First-principles data

Compound & Symmetry & Theory & Result \\
\hline
CoIr$_{5}$ & P$\bar{6}$2m & r2SCAN meta-GGA & mean Bader basin volume V$_{Bader}$ of Co 9.4 Å³; mean Bader basin volume V$_{Bader}$ of Ir 14.7 Å³ \\
Cs$_{2}$FeAlSe$_{4}$ & C2 & r²SCAN+rVV10 & shortest Al–Se distance 2.39 Å; shortest Fe–Se distance 2.40 Å; shortest Cs–Se distance 3.71 Å \\
Nb5Ga2Sn & Fmmm & r2SCAN meta-GGA & bare conduction-electron plasma energy E$_{p}$ 2.94 eV; lowest unscreened intraband plasma energy over electric-field directions 2.31 eV; lowest plasmon excitation energy 19.28 eV; α$_{s}$ (opaque sample) 43 %; daylight transmittance of a 10 nm film 20 %; bandwidth of hyperbolic dispersion 0.00 eV \\
CaY$_{2}$Mg$_{5}$ & I4/mmm & r2SCAN meta-GGA & shortest Ca–Mg distance 3.24 Å; minimum Mg–Mg interatomic distance 3.24 Å; shortest Y–Mg distance 3.24 Å \\